First-principles data

rhombohedral Ca2IrSi (R3m)
functional: HISS
D(E) averaged from about 0.4 eV below to about 0.4 eV above E_F: 0.578 states/eV per atom

Ta3NbW8 (Cm)
functional: DFT (PBEsol)
D(E) averaged from about 0.4 eV below to about 0.4 eV above E_F: 0.454 states/eV per atom
G_H: 129.3 GPa
polycrystalline Young's modulus (Hill): 336.4 GPa
highest zone-center phonon frequency of the computed cell: 253.2 1/cm
TaW2–NbW2 mixing energy (Cmcm endmembers as reference): 0.290 meV atom⁻¹
Poisson's ratio (Hill): 0.301

G-phase Ti6Ni7Al16
functional: optB88-vdW
D(E) averaged from about 0.4 eV below to about 0.4 eV above E_F: 0.434 states/eV per atom

tetragonal Mg2Zn2S3Se (P4/mmm)
functional: AM05
D(E) averaged from about 0.4 eV below to about 0.4 eV above E_F: 0.193 states/eV per atom
G_H: 51.43 GPa
polycrystalline Young's modulus (Hill): 126.7 GPa
C11: 153.1 GPa
C12: 37.93 GPa
C13: 41.53 GPa

Mo3VSe7Te (P3m1)
functional: r2SCAN+D3(BJ)
D(E) averaged from about 0.4 eV below to about 0.4 eV above E_F: 0.165 states/eV per atom
spin polarisation near the Fermi level: -13.71 %
largest atomic spin magnetic moment: 1.104 Bohr magnetons

211 MAX phase V2AlC, Cu substituting for vanadium, 1 of 16 replaced
functional: HSEsol
D(E) averaged from about 0.4 eV below to about 0.4 eV above E_F: 0.374 states/eV per atom

cubic TiIrCuAl (F-43m)
functional: DFT (PBEsol)
D(E) averaged from about 0.4 eV below to about 0.4 eV above E_F: 0.652 states/eV per atom

trigonal Hf2NiCu3Al2 (P3m1)
functional: hybrid DFT (HSE06)
D(E) averaged from about 0.4 eV below to about 0.4 eV above E_F: 0.316 states/eV per atom

Ba2Au4Ga3Sb (C222), K substituting for Ba, 1 in 6
functional: vdW-DF-cx
D(E) averaged from about 0.4 eV below to about 0.4 eV above E_F: 0.443 states/eV per atom

tetragonal NbMo7 (P4/mmm), W substituting for Nb, 1 of 4 replaced
functional: WC
D(E) averaged from about 0.4 eV below to about 0.4 eV above E_F: 0.581 states/eV per atom

A15 Ta3Au, Cu substituting for Au, 1 of 8 replaced
functional: SG4
D(E) averaged from about 0.4 eV below to about 0.4 eV above E_F: 1.073 states/eV per atom

Pt9Zn2Sn (P4/mmm), neutral C interstitial, 24-atom cell
functional: DFT (r2SCAN)
D(E) averaged from about 0.4 eV below to about 0.4 eV above E_F: 0.511 states/eV per atom